| Crystal | Space group | Case | Functional | Remark | Result | experimental value |
|---|---|---|---|---|---|---|
| orthorhombic AgAu4 | #71 | (001)-oriented surface, d_slab = 14.7 Å | r2SCAN+D3(BJ) | - | mean density of states in a window of roughly ±0.2 eV centred on EF 0.268 states/eV per atom | - |
| rhombohedral dithallium oxide | #166 | 2D form, 2L | r2SCAN+D3(BJ) | - | mean distance to the closest neighbouring atom 2.533 Å; vertical distance between the top and bottom atoms 9.532 Å; average spacing between adjacent layers 6.488 Å | - |
| tetragonal trimagnesium diarsenide | #137 | neutral Mg vacancy (site 3 of 3), 40-atom supercell, Mg-rich conditions | rSCAN | doubtful: it includes the strain energy of another functional's geometry | ΔEf 3.7 eV | - |
| cubic VLi6Cl8 | #225 | neutral Cl vacancy (6-fold site), 30 atoms per supercell | DFT (r2SCAN) | - | net μ_spin per cell 6.999 Bohr magnetons; largest on-site spin moment 2.643 Bohr magnetons | - |
| rhombohedral TaLaMg2O6 | #148 | - | MACE-MPA-0+D3(BJ) (machine-learned potential) | without LO-TO splitting | ω_max(Γ) 754 cm^-1 | - |
| SnPtS2Se2 | Pm | - | SevenNet-l3i5+D3(BJ) (machine-learned potential) | without LO-TO splitting | ω_max(Γ) 285 cm^-1 | - |
| HfPtS2Se2 | Imm2 | (110) surface, 15.8 Å film | RPBE | - | electron affinity χ 5.3 eV | - |
| rock-salt PbSe | Fm-3m | (110) surface, 11.0 Å film | DFT-PBE | - | electron affinity χ 4.3 eV | PbSe (Fm-3m): electron affinity = 4.2 eV |
| Ga2PAs | P-4m2 | (100) surface, 17.7 Å film | DFT (LDA) | doubtful: it includes the strain energy of another functional's geometry | surface energy per unit area 0.9 J m⁻² | - |
| monoclinic ZrHf2S6 | #12 | 2D form, 2L | PET-OMAD-S+D3(BJ) (machine-learned potential) | - | cleavage energy Ecl 0.7 J m⁻² | - |
| orthorhombic Ti2PbBaO6 | #38 | - | DFT-PBE | - | theoretical density 6.707 g/cm3; mean distance to the closest neighbouring atom 2.025 Å; mean nearest-neighbour (NN) distance of lead for a coordination number of 12 2.876 Å | - |
| zincblende tin monocarbide | - | (110)-oriented surface, 8.9 Å thick hydrogen-passivated film | DFT (r2SCAN) | - | ionization energy 4.7 eV | - |
| SnSeS | P1 | sheet, 2 layers | r2SCAN+D3(BJ) | doubtful | electron affinity χ 5.3 eV | - |
| monoclinic TiZrHfN3 | #5 | F replacing N (site 2 of 3), substitution level 1/15 | DFT (LDA) | - | mean density of states in a window of roughly ±0.4 eV centred on EF 0.398 states/eV per atom | - |
| monoclinic Al3In3P4As2 | #8 | - | WC | - | calculated largest eigenvalue gap in the neighborhood of the Fermi level 1.433 eV; calculated energy separation between the highest filled and lowest empty states 1.433 eV | - |
| monoclinic ordered Mg0.5Zn0.5GeO2 | #6 | - | DFT-PBEsol | - | static relative permittivity 17 | - |
| triclinic ordered BaSe0.75S1.25 | #1 | - | DFT (LDA) | doubtful | average ε∞ 7.082; directionally averaged long-wavelength refractive index 2.661 | - |
| rhombohedral GaZnPS | #160 | N replacing S, substitution level 1/7 | PET-OMat-S (machine-learned potential) | - | substitutional energy 2.0 eV | - |
| ZrTiO4 | Pmn21 | (100) surface, 3.9 Å film | DFT (r2SCAN) | - | electron affinity χ 3.2 eV | - |
| AgNiIn4 | I422 | - | DFT-PBE | - | atomic volume 21 A^3/atom | - |
| B2 AgSc | - | neutral Sc vacancy, 32 atoms per supercell | DFT (r2SCAN) | - | mean density of states in a window of roughly ±0.4 eV centred on EF 0.810 states/eV per atom | - |
| monoclinic Al3GaIn2P6 | #8 | - | DFT-PBEsol | - | empirical Vickers hardness estimate 6.248 GPa; longitudinal sound speed in the polycrystalline material 6.133 km/s; shear sound speed (polycrystalline) 3.402 km/s; Debye temperature (elastic) 403.2 K | - |
| paratellurite (tellurium(IV) oxide) | - | (001)-oriented surface, d_slab = 9.3 Å | DFT (r2SCAN) | - | calculated energy gap 2.7 eV | bulk TeO2 (α, P41212): optical gap = 3.75 eV |
| rhombohedral GaAl3As3Bi | #160 | (11-20)-oriented surface, d_slab = 6.2 Å | DFT (r2SCAN) | - | mean distance to the closest neighbouring atom 2.481 Å; extent of the slab's atomic coordinates along the surface normal 5.170 Å; shortest interatomic distance 2.422 Å | - |
| orthorhombic Li2NaC3 | #44 | - | DFT (r2SCAN) | - | static relative permittivity 7 | - |
| rhombohedral VMnO3 | #161 | - | LAK | - | net spin moment 1.2 μB/atom | - |
| orthorhombic Ni2Pd4Ge3 | #38 | - | TPSS | - | mean density of states in a window of roughly ±0.4 eV centred on EF 0.305 states/eV per atom | - |
| rhombohedral antimony(III) iodide | - | Zn replacing Sb, 12.5% Zn-doped | rev-vdW-DF2 | - | calculated largest eigenvalue gap in the neighborhood of the Fermi level 1.991 eV; calculated energy separation between the highest filled and lowest empty states 0.000 eV | undoped SbI3 (R-3): band gap = 2.2 eV |
| monoclinic AlInBN3 | #8 | neutral B antisite on the Al site (site 2 of 2), 36 atoms per supercell | DFT-PBEsol | - | calculated largest eigenvalue gap in the neighborhood of the Fermi level 0.759 eV; calculated energy separation between the highest filled and lowest empty states 0.759 eV | - |
| monoclinic ZnPS3 | #12 | - | PBE+D3(BJ) | - | calculated energy gap 2.1 eV | optical gap = 3.4 eV |
| zincblende Si0.5Ge0.5 | - | - | GFN1-xTB (tight binding) | - | atomic volume 23 A^3/atom | - |
| monoclinic ordered In0.5Ga0.5AlSe3 | #8 | Ge replacing Al (4-fold site), 25% Ge-doped | mBJ | - | calculated largest eigenvalue gap in the neighborhood of the Fermi level 0.996 eV; calculated energy separation between the highest filled and lowest empty states 0.000 eV | - |